formula & symmetry & theory & average atomic basin volume of calcium from Bader analysis [Å3] & average atomic basin volume of platinum from Bader analysis [Å3] & average atomic basin volume of copper from Bader analysis [Å3] & average atomic basin volume of boron from Bader analysis [Å3] \\
\hline
CaPt₆CuB₂ & No. 191 & r2SCAN meta-GGA & 11.6 & 18.2 & 13.7 & 5.8 \\